Computed values

We ran DD-PBE0 on HSE06 geometries on a complex of Ge at the Y position and Ca at the Y position in C-type Y₂O₃ (charge +1, spin 1/2, on the Y site with 6 O at a mean 2.28 Å and the Y site with 6 O at a mean 2.28 Å, about C1 symmetry, nucleus: Ca with 6 O at 2.32 to 2.60 Å, part of the defect, 2.38 Å from the atom with the most spin) and found that its quadrupole coupling eQVzz/h of ⁴³Ca is -4.33 MHz and its net spin on the atom (in its Voronoi cell) is -0.004 electrons. We ran PBEsol on HSE06 geometries on Be on Ga's site next to Ca on Ga's site in beta-Ga2O3 in C2/m (charge -1, spin 1/2, on the Ga site with 4 O at a mean 1.84 Å and the Ga site with 6 O at a mean 2.00 Å, about C1 symmetry, nucleus: Ca with 6 O at 2.15 to 2.35 Å, part of the defect, 2.33 Å from the atom with the most spin) and found that its quadrupole coupling eQVzz/h of ⁴³Ca is -3.64 MHz and its net spin on the atom (in its Voronoi cell) is 0.000 electrons. We ran PBEsol on HSE06 geometries on a complex of Si at the Ga position and Ca at the Ga position in wurtzite GaN (charge +1, spin 1/2, about C1 symmetry, nucleus: Ca with 4 N at 2.20 to 2.26 Å, part of the defect, 2.26 Å from the atom with the most spin) and found that its quadrupole coupling eQVzz/h of ⁴³Ca is -1.25 MHz and its net spin on the atom (in its Voronoi cell) is 0.031 electrons. We ran HSE06 hybrid DFT on a complex of S at the O position and Ca at the Hf position in monoclinic HfO₂ in P2₁/c (charge +1, spin 1/2, on the O site with 3 Hf at a mean 2.08 Å, about C1 symmetry, nucleus: Ca with 6 O at 2.15 to 2.42 Å and 1 S at 2.68 Å, part of the defect, 2.68 Å from the atom with the most spin) (remark: this charge is never the stable one) and found that its quadrupole coupling eQVzz/h of ⁴³Ca is -3.35 MHz, its field-gradient asymmetry η is 0.48, its net spin on the atom (in its Voronoi cell) is 0.020 electrons, its net p spin on the atom (in its PAW sphere) is 0.001 electrons and its net d spin on the atom (in its PAW sphere) is 0.009 electrons. We ran HSE06 hybrid DFT on Ca on Al's site next to Zr on Al's site in wurtzite AlN in P63mc (charge -1, spin 1/2, about Cs symmetry, nucleus: Ca with 4 N at 2.19 to 2.26 Å, part of the defect, 3.23 Å from the atom with the most spin) and found that its quadrupole coupling eQVzz/h of ⁴³Ca is -1.30 MHz, its field-gradient asymmetry η is 0.57, its net spin on the atom (in its Voronoi cell) is 0.030 electrons, its net p spin on the atom (in its PAW sphere) is 0.001 electrons and its net d spin on the atom (in its PAW sphere) is 0.016 electrons. We ran DD-PBE0 on HSE06 geometries on Ca on Al's site next to Si on Al's site in α-Al2O3 in R-3c (charge -1, spin 1/2, about C1 symmetry, nucleus: Ca with 6 O at 2.06 to 2.29 Å, part of the defect, 3.1 Å from the atom with the most spin) (remark: this charge is never the stable one) and found that its quadrupole coupling eQVzz/h of ⁴³Ca is -4.29 MHz and its net spin on the atom (in its Voronoi cell) is 0.000 electrons.